Cu self-diffusion in bulk fcc Cu by DFT (r2SCAN) (remark: this method missed its lab check) => migration barrier of the Cu vacancy 0.80 eV, migration barrier of the Cu self-interstitial 0.13 eV